compound, space group, case, functional, remark, result, experiment
ordered CuSe0.25Te0.75, "P4mm, #99", -, LAK, -, electronic density of states near the Fermi level (within about 0.2 eV) 0.520 states/eV per atom, -
zirconium silver boride ZrAg3B2, "P6/mmm, #191", with the lattice vectors of ZrCo3B2, PBE, -, electronic density of states near the Fermi level (within about 0.2 eV) 0.315 states/eV per atom, -
Sc2PtPd intermetallic, "Fm-3m, #225", -, PBE, -, electronic density of states near the Fermi level (within about 0.2 eV) 0.681 states/eV per atom; mean Fermi speed 5.617 10⁵ m/s, -
Pb2Zr2P3Cl3, "P-6m2, #187", with the lattice vectors of Pb2Ti2P3Cl3, WC, -, electronic density of states near the Fermi level (within about 0.2 eV) 0.395 states/eV per atom, -
lanthanum antimonide La2Sb, "I4/mmm, #139", (001) plane strained biaxially by -0.8%, PBE, -, electronic density of states near the Fermi level (within about 0.2 eV) 1.295 states/eV per atom; strain-induced change in total energy 1.358 meV per atom; half-trace of the in-plane stress tensor (compression negative) -0.797 GPa, -
Ti3Co2Al2 intermetallic, "C2/m, #12", (001) plane strained biaxially by +1.5%, PBE, -, electronic density of states near the Fermi level (within about 0.2 eV) 0.903 states/eV per atom, -
VZrC2, P4/nmm, -, PBEsol, doubtful, electronic density of states near the Fermi level (within about 0.2 eV) 0.491 states/eV per atom, -
titanium vanadium silicide TiVSi2, "R-3m, #166", -, LAK, -, electronic density of states near the Fermi level (within about 0.2 eV) 0.679 states/eV per atom; mean Fermi speed 3.045 10⁵ m/s, -
NbPI, "P3m1, #156", -, PBE+D3(BJ), -, electronic density of states near the Fermi level (within about 0.2 eV) 0.988 states/eV per atom; mean Fermi speed 3.016 10⁵ m/s, -
A15 Mo3Ga, -, (001) plane strained biaxially by +2%, SCAN, -, electronic density of states near the Fermi level (within about 0.2 eV) 0.474 states/eV per atom, -
lead silicide Pb2Si3, "Cm, #8", -, PBE, doubtful, electronic density of states near the Fermi level (within about 0.2 eV) 0.075 states/eV per atom, -
TiCo intermetallic, "P-6m2, #187", -, LDA, -, electronic density of states near the Fermi level (within about 0.2 eV) 1.346 states/eV per atom; mean Fermi speed 2.253 10⁵ m/s, -
Ti2CoCu, P4/mmm, +4.5% shear strain between [100] and [001], PBEsol, -, electronic density of states near the Fermi level (within about 0.2 eV) 1.270 states/eV per atom; spin polarization around the Fermi energy -0.83 %; strain-induced change in total energy 3.666 meV per atom; shear stress σs 2.005 GPa, -
Pb2CoSe2Te, "P3m1, #156", -, PBEsol, -, electronic density of states near the Fermi level (within about 0.2 eV) 0.398 states/eV per atom, -
ordered SnSe1.5Te0.5, -, "2D form, with the lattice vectors of Pt2Se3Te", vdW-DF2, -, electronic density of states near the Fermi level (within about 0.2 eV) 0.236 states/eV per atom, -
La3Sc, Imm2, "+2.4% uniaxial strain along [010], other dimensions held", LDA, "doubtful: the average over energy may be far from the value at the Fermi level itself, and can even change the other way", electronic density of states near the Fermi level (within about 0.2 eV) 1.859 states/eV per atom, -
PbSiCSn, Pmm2, +1% uniaxial strain along [010], LDA, -, electronic density of states near the Fermi level (within about 0.2 eV) 0.277 states/eV per atom; mean Fermi speed 8.666 10⁵ m/s, -
ZrTiN2, P-6m2, -0.75% biaxial strain in the (0001) plane, PBE, -, electronic density of states near the Fermi level (within about 0.2 eV) 0.283 states/eV per atom, -
tantalum niobium vanadium nitride TaNbVN3, "P3m1, #156", -, PBE, -, electronic density of states near the Fermi level (within about 0.2 eV) 0.114 states/eV per atom, -
GeSi4C5, R3m, at 1.5 GPa, rev-vdW-DF2, -, electronic density of states near the Fermi level (within about 0.2 eV) 0.168 states/eV per atom, -
Zr2V2WRe, C2/m, +4.5% shear strain between [010] and [100], PW91, -, electronic density of states near the Fermi level (within about 0.2 eV) 0.795 states/eV per atom, -
HfMoCN, "P3m1, #156", (0001) plane strained biaxially by -2.4%, r²SCAN, -, electronic density of states near the Fermi level (within about 0.2 eV) 0.809 states/eV per atom; mean Fermi speed 2.918 10⁵ m/s; strain-induced change in total energy 14.35 meV per atom; half-trace of the in-plane stress tensor (compression negative) -6.290 GPa, -
nickel magnesium germanide Ni2MgGe, "Fm-3m, #225", with the lattice vectors of Ni2MgSn, PBE, -, electronic density of states near the Fermi level (within about 0.2 eV) 0.632 states/eV per atom; mean Fermi speed 5.015 10⁵ m/s; maximum atom-resolved spin moment 0.000 μB, -
SnSi4C, "P3m1, #156", -, rev-vdW-DF2, -, electronic density of states near the Fermi level (within about 0.2 eV) 0.197 states/eV per atom, -
niobium molybdenum nitride NbMoN2, "P3m1, #156", [1-100]–[0001] shear strain: +0.75%, r²SCAN, -, electronic density of states near the Fermi level (within about 0.2 eV) 0.311 states/eV per atom; strain-induced change in total energy 0.435 meV per atom; shear stress σs 1.776 GPa, -
VFe2Be intermetallic, "Fm-3m, #225", with the lattice vectors of VFe2Al, PBEsol, -, electronic density of states near the Fermi level (within about 0.2 eV) 0.826 states/eV per atom; mean Fermi speed 2.142 10⁵ m/s; spin polarization around the Fermi energy -80.57 %; maximum atom-resolved spin moment 0.687 μB; Drude plasma energy ħω_p averaged over directions 3.396 eV; directionally averaged resistivity–mean free path product 10.59 10⁻¹⁶ Ω m², -
AsSb3, "Cm, #8", -, rVV10, doubtful, electronic density of states near the Fermi level (within about 0.2 eV) 0.090 states/eV per atom, -
molybdenum zinc nitride Mo3ZnN, "Pm-3m, #221", -, WC, -, electronic density of states near the Fermi level (within about 0.2 eV) 0.683 states/eV per atom, -
hcp Zn, "P6_3/mmc, #194", -, PBEsol, -, electronic density of states near the Fermi level (within about 0.2 eV) 0.254 states/eV per atom; mean Fermi speed 11.54 10⁵ m/s; Drude plasma energy ħω_p averaged over directions 8.841 eV; ωp (basal plane) 8.114 eV; Drude plasma energy ħω_p along the c axis 10.14 eV; directionally averaged resistivity–mean free path product 8.617 10⁻¹⁶ Ω m², plasma energy = 10 eV
ScTaB4, Pmmm, -1.5% biaxial strain in the (001) plane, PBEsol, -, electronic density of states near the Fermi level (within about 0.2 eV) 0.113 states/eV per atom, -
CaAg intermetallic, "Cmcm, #63", -, SCAN, doubtful, electronic density of states near the Fermi level (within about 0.2 eV) 0.513 states/eV per atom, -
hcp Mg, "P6_3/mmc, #194", -, LAK, -, electronic density of states near the Fermi level (within about 0.2 eV) 0.364 states/eV per atom, -